Simulation summary

tetragonal CsO₂ (space group No. 139) / r²SCAN / spin magnetic moment of O: 0.32 μ_B